Computed values

Task: estimate the PBEsol result for hexagonal HfPtAl(10$\bar{1}$0) (space group P$\bar{6}$2m, #189) (slab thickness = 12.3 Å).
Answer: calculated band gap 0.0 eV

Task: estimate the PBEsol+DMFT result for CrP (space group C2/c).
Answer: largest lasting moment of a d shell in the paramagnet 0.346 μB, largest instantaneous moment of a d shell 1.924 μB and mass enhancement of the quasiparticles 1.354

Task: estimate the WC result for the (100) surface of BaGa3Al (space group I4mm) (9.1 Å film).
Answer: calculated band gap 0.0 eV

Q: What does PET-OMat-S (machine-learned potential) give for FeNi5 (space group P4/mmm)?
A: The lowest optical phonon at the zone centre (negative if imaginary) is 108.3 cm⁻¹.